Computed values

HSE06 predicts that a cobalt-on-hafnium substitution in hafnon (hafnium silicate) (charge +1, spin 3, about C1 symmetry, nucleus: Co with 5 O at 1.93 to 2.13 Å, part of the defect and with the most spin) (remark: a lower, rearranged state exists; the ground state is unsure) has a net spin on the atom (in its Voronoi cell) of 3.236 electrons, a net p spin on the atom (in its PAW sphere) of 0.008 electrons and a net d spin on the atom (in its PAW sphere) of 3.196 electrons.